DFT results

Q: What does HSE06 give for a C–C defect pair (C(Si)–C(i)) in c-elemental silicon (charge -1, spin 1/2, about C2v symmetry, nucleus: Si with 4 Si at 2.34 to 2.36 Å, 3.43 Å from the atom with the most spin, mean of 4 alike) (remark: the isotropic part lacks core polarization)?
A: The ²⁹Si principal hyperfine coupling constant (smallest in magnitude) is -29.1 MHz, the ²⁹Si principal hyperfine coupling constant (intermediate in magnitude) is -29.8 MHz and the largest-magnitude principal value of the ²⁹Si hyperfine tensor is -38.9 MHz.